Calculated properties

crystal; symmetry; functional; calculated band gap [eV]
MgNa2F4; #139; TASK; 10.13